Simulation summary

We ran r2SCAN on the Cl–vacancy complex in platinum (Pt) (space group Fm$\bar{3}$m, No. 225) (nearest neighbors of Cl: 9 Pt) (remark: run without spin, though r2SCAN would give the crystal moments) and found that its shortest Cl-Pt distance is 2.38 Å and its distance of Cl from the nearest ideal Pt site (a vacated one) is 0.71 Å.